* reconstructed β-Si₃N₄(0001) surface, free of adsorbates, one impact of a neutral 5 eV H atom, incident at 90° to the surface plane, undeflected path 1.78 Å from N and 0.46 Å from Si, respectively 0.8 and 1.9 Å beneath the highest host atom, depth positive below that atom, target temperature 0 K: r2SCAN molecular dynamics (remark: one trajectory, not a mean) potential energy gain after 67.6 fs 0.18 eV
* amorphous SiO₂ covered with Si-CH₃ at 4.1 per 100 Å², one impact of a neutral 25 eV H atom, θi = 0°, impact parameters 0.98 Å to H (1.2 Å above the top) and 1.54 Å to H (1.4 Å above the top), T = 0 K, depth zero at the host's topmost atom and positive inward: r2SCAN molecular dynamics (remark: one trajectory, not a mean; a learned potential made the glass) potential energy gain after 24.1 fs 0.56 eV, potential energy gain after 64.6 fs 0.21 eV
* rearranged form of fluorinated wurtzite ZnO(10-10), with F, recoil ejection of O from the surface, kick along the outward normal to the O atom, which has 3 O-Zn bonds to the surface and lies 1.73 Å below the highest atom, 1.34 nm² cell at 0 K, one trajectory after a recoil of 7.284 eV: r2SCAN molecular dynamics potential energy gain after 5.88 fs 1.06 eV, potential energy gain after 12.64 fs 3.33 eV, potential energy gain after 20.09 fs 5.12 eV, potential energy gain after 32.65 fs 5.94 eV, potential energy gain after 49 fs 6.31 eV, potential energy gain after 70 fs 6.49 eV
* one-layer MoS₂ bearing 2.9 added F atoms per nm², recoil ejection of MoF3S from the surface, single trajectory, recoil energy 2.295 eV, whole MoF₃S group kicked along the outward surface normal, 1 Mo–S bond to the surface, group's Mo atom 1.57 Å below the topmost atom, 1.40 nm² cell, 0 K: r2SCAN molecular dynamics potential energy gain after 37.46 fs 0.59 eV, potential energy gain after 83.23 fs 1.32 eV, potential energy gain after 158.42 fs 1.69 eV
* pristine amorphous Al₂O₃ surface, one impact of a neutral 25 eV H atom, incidence angle 0° from the normal, aimed 0.1 Å from the highest Al, line passing an Al (0.5 Å below the top) at 0.10 Å and an O (at the top) at 1.69 Å, 0 K, depths below the host's topmost atom, negative if above: r2SCAN molecular dynamics (remark: one trajectory, not a mean; a learned potential made the glass) potential energy gain after 0.1 fs -0.05 eV, potential energy gain after 1 fs -0.13 eV, potential energy gain after 1.9 fs -0.24 eV, potential energy gain after 2.9 fs 1.60 eV, potential energy gain after 4.1 fs 23.83 eV, potential energy gain after 4.5 fs 19.29 eV
* initially clean W(110) with 7.1 Cl atoms added per nm², recoil ejection of W from the surface, kick along the outward normal to W, 10 W-W and 2 W-Cl bonds to the surface, 1.93 Å below the highest atom, 0.85 nm² cell at 0 K, one trajectory at 13.18 eV recoil: r2SCAN molecular dynamics potential energy gain after 15.07 fs 1.32 eV, potential energy gain after 31.36 fs 3.64 eV, potential energy gain after 47.26 fs 4.48 eV, potential energy gain after 69.23 fs 6.77 eV, potential energy gain after 95 fs 9.21 eV, potential energy gain after 121.79 fs 10.25 eV
* CH₃-passivated Si(111) surface with every top Si atom bonded to one CH₃, one impact of a neutral 50 eV Ar atom, normal impact, aimed 0.1 Å from the top Si atom, perpendicular distances of the path 0.96 Å to H 2.3 Å above the top and 0.99 Å to H 2.3 Å above the top, slab temperature 0 K, depth zero at the host's highest atom, positive into the slab, negative above: r2SCAN molecular dynamics (remark: one trajectory, not a mean) potential energy gain after 28 fs 19.30 eV, potential energy gain after 40.7 fs 14.99 eV, potential energy gain after 73.4 fs 23.57 eV, potential energy gain after 143.6 fs 34.49 eV, potential energy gain after 224.1 fs 28.19 eV, potential energy gain after 304.7 fs 26.85 eV
* chlorine-modified monoclinic HfO₂(1̄11) (formerly bare, O substituted by 2 Cl, 0.8 per nm²), recoil ejection of HfCl from the surface, 19.6 eV outward normal kick, whole HfCl moiety with shared ligands, anchored by 5 Hf-O, 1 Hf-Cl and 1 Cl-Hf bonds, Hf 1.77 Å below the highest atom, 1.31 nm² cell, 0 K, 1 trajectory: r2SCAN molecular dynamics (remark: may be off, as the trajectory didn't conserve energy well) potential energy gain after 150.36 fs 13.23 eV, potential energy gain after 199.95 fs 12.83 eV, potential energy gain after 243.04 fs 12.93 eV, potential energy gain after 290.26 fs 14.83 eV, potential energy gain after 348.41 fs 14.97 eV
* surface obtained by adding 1.6 HF units per nm² to clean Ge(100) with p(2×2) dimer buckling, recoil ejection of F from the surface, outward normal impulse on an outermost fluorine atom bound to 1 surface germanium atom, recoil energy 5.227 eV, one trajectory in a 1.28 nm² simulation cell at 0 K: r2SCAN molecular dynamics potential energy gain after 7.75 fs 1.30 eV, potential energy gain after 16.65 fs 2.61 eV, potential energy gain after 27.15 fs 3.41 eV, potential energy gain after 40.65 fs 3.89 eV, potential energy gain after 55.65 fs 4.15 eV
* Si0.5Ge0.5(100)-(2×1), with one H on each dimer atom, then modified (added HCl: 3.3 per nm²), recoil ejection of GeHSiCl3 from the surface, kick along the outward normal to the group GeHSiCl3 as a whole, which has 1 Ge-Ge and 1 Ge-Si bonds to the surface and whose Ge lies 3.46 Å below the highest atom, 1.22 nm² cell at 0 K, one trajectory after a recoil of 9.963 eV: r2SCAN molecular dynamics potential energy gain after 178.99 fs 6.53 eV
* chlorine-modified monoclinic ZrO₂(1̄11) (formerly bare, O substituted by 2 Cl, 3.0 per nm²), recoil ejection of ZrCl from the surface, 21.91 eV outward normal kick, whole ZrCl moiety with shared ligands, anchored by 4 Zr-O, 1 Zr-Cl and 1 Cl-Zr bonds, Zr 2.35 Å below the highest atom, 1.33 nm² cell, 0 K, 1 trajectory: r2SCAN molecular dynamics potential energy gain after 9.17 fs 1.75 eV, potential energy gain after 19.05 fs 4.27 eV, potential energy gain after 29.54 fs 6.01 eV, potential energy gain after 40.68 fs 7.23 eV, potential energy gain after 54.04 fs 8.12 eV, potential energy gain after 70.72 fs 9.49 eV
* initially clean Mo(110) with 7.2 N atoms added per nm², recoil ejection of MoN from the surface, 16.71 eV outward recoil normal to the surface applied to all of MoN including shared ligands, one trajectory, 10 Mo-Mo, 1 Mo-N, 2 N-Mo bonds to the surface, Mo 1.01 Å below the highest atom, A = 0.84 nm², T = 0 K: r2SCAN molecular dynamics potential energy gain after 92.17 fs 9.48 eV, potential energy gain after 111.72 fs 10.81 eV, potential energy gain after 132.5 fs 10.78 eV, potential energy gain after 151.83 fs 12.13 eV
* bare Cu(111) surface, one impact of a neutral 5 eV F atom, normal incidence, impact parameters 0.71 and 1.90 Å to two top-layer Cu atoms, slab at 0 K, depth measured from the topmost host atom, positive inward: r2SCAN molecular dynamics (remark: the total energy wasn't well conserved; one trajectory, not a mean) potential energy gain after 44.3 fs -2.22 eV, potential energy gain after 53.5 fs -1.36 eV, potential energy gain after 159.4 fs 0.00 eV, potential energy gain after 336.9 fs -1.38 eV, potential energy gain after 482.2 fs -1.67 eV, potential energy gain after 686.2 fs -2.13 eV
* initially clean TiN(100) surface with O added to a coverage of 8.4 × 10¹⁴ cm⁻², recoil ejection of TiO4 from the surface, single trajectory, E_recoil = 29.64 eV, TiO₄ with its bridging ligands kicked collectively along the outward normal, 1 Ti–N + 4 O–Ti bonds to the surface, Ti depth 0.25 Å below the top atom, cell area 0.71 nm², 0 K: r2SCAN molecular dynamics potential energy gain after 114.72 fs 22.93 eV